{"compound": "tetragonal Ta3Mo2 intermetallic", "space_group": "I4/mmm, no. 139", "method": "HSE06 hybrid DFT", "density of states within about 0.4 eV of the Fermi energy [states/eV per atom]": 0.735}
{"compound": "monoclinic Ir3PtNi4Si8 (iridium platinum nickel silicide)", "space_group": "Pm, no. 6", "system": "neutral vacant silicon site (site 6 of 8), 32-atom supercell", "method": "HSE12", "density of states within about 0.4 eV of the Fermi energy [states/eV per atom]": 0.194}
{"compound": "monoclinic AuInTe2 (gold indium telluride)", "space_group": "P21, no. 4", "system": "(100) surface, 20.5 Å thick", "method": "DFT (PBEsol)", "electron affinity (EA) [eV]": 4.75}
{"compound": "RbScO2 (rubidium scandium oxide)", "system": "(110) slab, film thickness ~10 Å, plane indexed on the ordered lattice, K replacing the outermost Rb atoms", "method": "DFT (PBEsol)", "calculated lowest direct band-gap energy E_dir [eV]": 2.921}